With BEEF-vdW, we obtain for Cd4Co intermetallic (I4/m) a density of electronic states g(E) within roughly 0.2 eV on either side of the Fermi level of 0.537 states/eV per atom. Calculations on Mg2LaZn2 (I4/mmm) (-2% biaxial strain in the (110) plane) with r2SCAN meta-GGA yield a density of electronic states g(E) within roughly 0.2 eV on either side of the Fermi level of 0.797 states/eV per atom, a strain energy Es of 5.886 meV atom⁻¹ and a ⟨σ∥⟩ (tension positive) of -2.104 GPa. With optB88-vdW, we obtain for HfTe (hafnium telluride) (P-6m2) a density of electronic states g(E) within roughly 0.2 eV on either side of the Fermi level of 0.135 states/eV per atom. With HSE06 hybrid DFT, we obtain for SrNiCu2 intermetallic (R3m) a density of electronic states g(E) within roughly 0.2 eV on either side of the Fermi level of 0.344 states/eV per atom, an average band velocity magnitude at EF of 7.077 10⁵ m/s, a Hill shear modulus of 24.89 GPa, a Young's modulus E in the Hill approximation of 65.35 GPa, an elastic stiffness constant C11 of 133.5 GPa and an elastic stiffness constant C12 of 52.26 GPa. With r2SCAN+SOC, we obtain for CdPdAu6 intermetallic (I4/mmm) (at 2 gigapascals) (remark: doubtful) a density of electronic states g(E) within roughly 0.2 eV on either side of the Fermi level of 0.295 states/eV per atom. Calculations on Zr2AlC (zirconium aluminum carbide) (R-3m) (constrained to the Zr2GaC lattice) with HSEsol yield a density of electronic states g(E) within roughly 0.2 eV on either side of the Fermi level of 0.277 states/eV per atom and an average band velocity magnitude at EF of 6.037 10⁵ m/s. With rSCAN, we obtain for Ti2PtLiIn2 intermetallic (P-6m2) a density of electronic states g(E) within roughly 0.2 eV on either side of the Fermi level of 0.810 states/eV per atom. Calculations on TiMoAgAl (Pmmm) with DFT-LDA yield a density of electronic states g(E) within roughly 0.2 eV on either side of the Fermi level of 0.545 states/eV per atom and an average band velocity magnitude at EF of 3.190 10⁵ m/s. With AM05, we obtain for Ru2AgGa4 intermetallic (I4/mmm) a density of electronic states g(E) within roughly 0.2 eV on either side of the Fermi level of 0.447 states/eV per atom. With r2SCAN+SOC, we obtain for TiMoGe4 (titanium molybdenum germanide) (C2/m) (constrained to the VMoGe4 lattice) a density of electronic states g(E) within roughly 0.2 eV on either side of the Fermi level of 0.327 states/eV per atom. With DFT (PBEsol), we obtain for NbPtCu4 intermetallic (F-43m) ((110)-plane biaxial strain: -0.8%) a density of electronic states g(E) within roughly 0.2 eV on either side of the Fermi level of 0.601 states/eV per atom, a strain energy Es of 1.845 meV atom⁻¹ and a ⟨σ∥⟩ (tension positive) of -2.966 GPa. With optB88-vdW, we obtain for Nb2TaMo intermetallic (Cmm2) a density of electronic states g(E) within roughly 0.2 eV on either side of the Fermi level of 1.054 states/eV per atom and an average band velocity magnitude at EF of 4.846 10⁵ m/s. Calculations on YMo2Al4 intermetallic (I4/mmm) with r2SCAN meta-GGA yield a density of electronic states g(E) within roughly 0.2 eV on either side of the Fermi level of 0.454 states/eV per atom. With HISS, we obtain for In2Au3Sb5 (indium gold antimonide) (R3m) a density of electronic states g(E) within roughly 0.2 eV on either side of the Fermi level of 0.415 states/eV per atom. Calculations on MgTiZn6 intermetallic (P4/mmm) with HSE06 hybrid DFT yield a density of electronic states g(E) within roughly 0.2 eV on either side of the Fermi level of 0.450 states/eV per atom. With LDA (VWN), we obtain for TiRhPt (Imm2) a density of electronic states g(E) within roughly 0.2 eV on either side of the Fermi level of 1.092 states/eV per atom and an average band velocity magnitude at EF of 2.553 10⁵ m/s. Calculations on CV2 (P-3m1) (+3.6% [0001]/[1-100] shear strain) with HSE06 hybrid DFT yield a density of electronic states g(E) within roughly 0.2 eV on either side of the Fermi level of 0.290 states/eV per atom, an average band velocity magnitude at EF of 2.934 10⁵ m/s, a strain energy Es of 1.653 meV atom⁻¹ and a shearing stress of 1.556 GPa. With HSE06 hybrid DFT, we obtain for TiTaNb2W4 (C2/m) a density of electronic states g(E) within roughly 0.2 eV on either side of the Fermi level of 0.824 states/eV per atom. Calculations on RhPtZnIn intermetallic (Pmmm) with r2SCAN meta-GGA yield a density of electronic states g(E) within roughly 0.2 eV on either side of the Fermi level of 0.249 states/eV per atom, an average band velocity magnitude at EF of 6.562 10⁵ m/s, a direction-averaged Drude plasma frequency of 5.095 eV and a ρ × λ (directional average) of 16.14 10⁻¹⁶ Ω m². Calculations on indium phosphide (I4/m) (at 1 gigapascals) with SOGGA yield a density of electronic states g(E) within roughly 0.2 eV on either side of the Fermi level of 0.376 states/eV per atom. Calculations on LaRu2Ga3 (P6/mmm) with OFR2 yield a density of electronic states g(E) within roughly 0.2 eV on either side of the Fermi level of 0.843 states/eV per atom. With HSE06 hybrid DFT, we obtain for Ba2CaNbO6 (barium calcium niobium oxide) (C2/m) (uniaxial strain ∥ [100]: -4.5%) a density of electronic states g(E) within roughly 0.2 eV on either side of the Fermi level of 0.599 states/eV per atom, a strain energy Es of 11.95 meV atom⁻¹ and a uniaxial stress σ (positive in tension) of -6.479 GPa. Calculations on ScPtPdZn intermetallic (I-4m2) with HSE06 hybrid DFT yield a density of electronic states g(E) within roughly 0.2 eV on either side of the Fermi level of 0.277 states/eV per atom and an average band velocity magnitude at EF of 7.670 10⁵ m/s. Calculations on Sc2AuGa3 intermetallic (P3m1) with OFR2 yield a density of electronic states g(E) within roughly 0.2 eV on either side of the Fermi level of 0.242 states/eV per atom. With DFT-LDA, we obtain for Al3N2Sb (I-4m2) a density of electronic states g(E) within roughly 0.2 eV on either side of the Fermi level of 0.329 states/eV per atom. Calculations on PtAl4Ge (platinum aluminum germanide) (P4/mmm) with WC yield a density of electronic states g(E) within roughly 0.2 eV on either side of the Fermi level of 0.235 states/eV per atom. Calculations on SrPdP (strontium palladium phosphide) (I41md) (-1.5% axial strain along [100] at fixed cross-section) with SG4 yield a density of electronic states g(E) within roughly 0.2 eV on either side of the Fermi level of 0.415 states/eV per atom, a strain energy Es of 2.002 meV atom⁻¹ and a uniaxial stress σ (positive in tension) of -1.958 GPa. With DFT (PBEsol), we obtain for ZrVGa intermetallic (I4/mmm) (constrained to the ZrVSn lattice) a density of electronic states g(E) within roughly 0.2 eV on either side of the Fermi level of 1.211 states/eV per atom. With DFT (PBEsol), we obtain for LaRhAl4Si2 (lanthanum rhodium aluminum silicide) (P4/mmm) (constrained to the SrRhAl4Si2 lattice) a density of electronic states g(E) within roughly 0.2 eV on either side of the Fermi level of 0.316 states/eV per atom. Calculations on PtAlSn (F-43m) with optPBE-vdW yield a density of electronic states g(E) within roughly 0.2 eV on either side of the Fermi level of 0.369 states/eV per atom, an average band velocity magnitude at EF of 9.187 10⁵ m/s, a direction-averaged Drude plasma frequency of 6.693 eV and a ρ × λ (directional average) of 11.60 10⁻¹⁶ Ω m². With WC, we obtain for Heusler LuPd2Sn a density of electronic states g(E) within roughly 0.2 eV on either side of the Fermi level of 0.444 states/eV per atom and an average band velocity magnitude at EF of 5.757 10⁵ m/s. Calculations on TaSi (tantalum silicide) (P213) with r2SCAN meta-GGA yield a density of electronic states g(E) within roughly 0.2 eV on either side of the Fermi level of 0.287 states/eV per atom, a Hill shear modulus of 106.3 GPa, a Young's modulus E in the Hill approximation of 271.5 GPa, an elastic stiffness constant C11 of 376.4 GPa, an elastic stiffness constant C12 of 116.3 GPa and an elastic stiffness constant C44 of 92.85 GPa.